First-principles data

Q: What does r2SCAN+rVV10 give for Rb3Bi2Cl6F3 (P-3m1)?
A: The average Bader volume of Rb is 29.2 Å3, the average Bader volume of Bi is 19.5 Å3, the average Bader volume of Cl is 32.2 Å3 and the average Bader volume of F is 19.2 Å3.

Q: What does r²SCAN give for monoclinic Ce2GaRh2 (C2/c, No. 15)?
A: The average Bader volume of Ce is 20.9 Å3, the average Bader volume of Rh is 21.9 Å3 and the average Bader volume of Ga is 19.1 Å3.

Q: What does r²SCAN give for tetragonal BiGe2Pd7 (I4/mmm, No. 139)?
A: The average Bader volume of Pd is 17.4 Å3, the average Bader volume of Ge is 12.8 Å3 and the average Bader volume of Bi is 19.5 Å3.

Task: estimate the r²SCAN result for monoclinic Cu2GeHgS3Se (Cm, No. 8).
Answer: average Bader volume of Cu 14.2 Å3, average Bader volume of Hg 24.2 Å3, average Bader volume of Ge 14.3 Å3, average Bader volume of Se 27.1 Å3 and average Bader volume of S 23.8 Å3

Q: What does r²SCAN give for tetragonal HfPd2Zn (I4/mmm, No. 139)?
A: The average Bader volume of Hf is 13.0 Å3, the average Bader volume of Pd is 18.4 Å3 and the average Bader volume of Zn is 13.3 Å3.

Q: What does r2SCAN+rVV10 give for orthorhombic Ba2Bi2Zn (Ibam, No. 72)?
A: The average Bader volume of Ba is 31.3 Å3, the average Bader volume of Zn is 18.2 Å3 and the average Bader volume of Bi is 52.6 Å3.

Task: estimate the r²SCAN result for cubic PdPtScSn (F-43m, No. 216).
Answer: average Bader volume of Sc 10.2 Å3, average Bader volume of Pd 19.0 Å3, average Bader volume of Pt 23.1 Å3 and average Bader volume of Sn 17.9 Å3

Q: What does r2SCAN+rVV10 give for orthorhombic ordered AuI0.75Cl0.25 (Cmm2, No. 35)?
A: The average Bader volume of Au is 24.0 Å3, the average Bader volume of I is 39.1 Å3 and the average Bader volume of Cl is 27.0 Å3.

Q: What does r²SCAN give for trigonal F9LiRb3Tl2 (P-3m1, No. 164)?
A: The average Bader volume of Rb is 25.1 Å3, the average Bader volume of Li is 3.2 Å3, the average Bader volume of Tl is 16.5 Å3 and the average Bader volume of F is 15.6 Å3.

Q: What does r²SCAN give for Pt5Cu6 (P1)?
A: The average Bader volume of Pt is 16.7 Å3 and the average Bader volume of Cu is 10.6 Å3.

Q: What does r²SCAN give for MnRu3 (Imm2)?
A: The average Bader volume of Mn is 10.2 Å3 and the average Bader volume of Ru is 14.5 Å3.

Q: What does r²SCAN give for tetragonal Am4NpO10 (I4/mmm, No. 139)?
A: The average Bader volume of Np is 14.9 Å3, the average Bader volume of Am is 15.2 Å3 and the average Bader volume of O is 11.9 Å3.

Q: What does r2SCAN+rVV10 give for Fr2LiTaSe4 (Fddd)?
A: The average Bader volume of Fr is 45.1 Å3, the average Bader volume of Li is 3.6 Å3, the average Bader volume of Ta is 16.1 Å3 and the average Bader volume of Se is 43.3 Å3.

Task: estimate the r2SCAN+rVV10 result for tetragonal K3PaTe8 (I-42m, No. 121).
Answer: average Bader volume of K 23.9 Å3, average Bader volume of Pa 21.4 Å3 and average Bader volume of Te 47.1 Å3

Q: What does r2SCAN+rVV10 give for monoclinic Ag2Bi4Sr3 (C2/m, No. 12)?
A: The average Bader volume of Sr is 21.4 Å3, the average Bader volume of Ag is 23.1 Å3 and the average Bader volume of Bi is 42.4 Å3.

Task: estimate the r²SCAN result for BaIrGa4 (Pmma).
Answer: average Bader volume of Ba 27.0 Å3, average Bader volume of Ir 23.6 Å3 and average Bader volume of Ga 19.2 Å3

Task: estimate the r²SCAN result for hexagonal Ni2Rh3Y (P6/mmm, No. 191).
Answer: average Bader volume of Y 14.7 Å3, average Bader volume of Ni 12.3 Å3 and average Bader volume of Rh 17.5 Å3

Q: What does r²SCAN give for tetragonal Ga7SnSr2 (P-4m2, No. 115)?
A: The average Bader volume of Sr is 20.0 Å3, the average Bader volume of Ga is 22.2 Å3 and the average Bader volume of Sn is 27.8 Å3.

Task: estimate the r²SCAN result for orthorhombic AuS2ScSeSn (Cmcm, No. 63).
Answer: average Bader volume of Au 24.4 Å3, average Bader volume of Sc 10.5 Å3, average Bader volume of Sn 21.9 Å3, average Bader volume of Se 28.2 Å3 and average Bader volume of S 27.5 Å3

Q: What does r2SCAN+rVV10 give for tetragonal K2MgS4Sn (I-4, No. 82)?
A: The average Bader volume of K is 22.1 Å3, the average Bader volume of Mg is 6.6 Å3, the average Bader volume of Sn is 18.3 Å3 and the average Bader volume of S is 37.3 Å3.

Q: What does r²SCAN give for orthorhombic Cu3Pd5 (Fmmm, No. 69)?
A: The average Bader volume of Pd is 15.2 Å3 and the average Bader volume of Cu is 11.3 Å3.

Q: What does r²SCAN give for hexagonal Mg18Si13Sr5 (P-62m, No. 189)?
A: The average Bader volume of Sr is 20.2 Å3, the average Bader volume of Mg is 7.1 Å3 and the average Bader volume of Si is 42.8 Å3.

Task: estimate the r2SCAN+rVV10 result for orthorhombic MgScSe4Y (Imma, No. 74).
Answer: average Bader volume of Y 14.8 Å3, average Bader volume of Mg 7.1 Å3, average Bader volume of Sc 10.9 Å3 and average Bader volume of Se 37.6 Å3

Task: estimate the r²SCAN result for Sr2MgPt (Cmcm).
Answer: average Bader volume of Sr 23.9 Å3, average Bader volume of Mg 29.7 Å3 and average Bader volume of Pt 48.2 Å3

Task: estimate the r²SCAN result for triclinic F6InTa (P1, No. 1).
Answer: average Bader volume of In 28.6 Å3, average Bader volume of Ta 8.6 Å3 and average Bader volume of F 15.6 Å3

Q: What does r2SCAN+rVV10 give for tetragonal Br5CsIn2Zn (I4/mcm, No. 140)?
A: The average Bader volume of Cs is 35.8 Å3, the average Bader volume of Zn is 13.6 Å3, the average Bader volume of In is 29.5 Å3 and the average Bader volume of Br is 36.5 Å3.

Q: What does r²SCAN give for hexagonal B4W (P63/mmc, No. 194)?
A: The average Bader volume of W is 12.6 Å3 and the average Bader volume of B is 7.2 Å3.

Q: What does r²SCAN give for orthorhombic CoFe3 (Cmme, No. 67)?
A: The average Bader volume of Fe is 11.6 Å3 and the average Bader volume of Co is 11.5 Å3.

Q: What does r²SCAN give for tetragonal Ag2Si2Tb (I4/mmm, No. 139)?
A: The average Bader volume of Tb is 17.6 Å3, the average Bader volume of Ag is 18.7 Å3 and the average Bader volume of Si is 18.4 Å3.

Q: What does r2SCAN+U give for orthorhombic NiO3Pr (Pnma, No. 62)?
A: The average Bader volume of Pr is 15.9 Å3, the average Bader volume of Ni is 7.2 Å3 and the average Bader volume of O is 11.0 Å3.

Q: What does r²SCAN give for tetragonal GeRhRuTa (I-4m2, No. 119)?
A: The average Bader volume of Ta is 12.6 Å3, the average Bader volume of Ru is 16.2 Å3, the average Bader volume of Rh is 16.0 Å3 and the average Bader volume of Ge is 14.0 Å3.

Q: What does r²SCAN give for triclinic IrO12P3Ta (P1, No. 1)?
A: The average Bader volume of Ir is 12.0 Å3, the average Bader volume of Ta is 8.9 Å3, the average Bader volume of P is 2.8 Å3 and the average Bader volume of O is 15.7 Å3.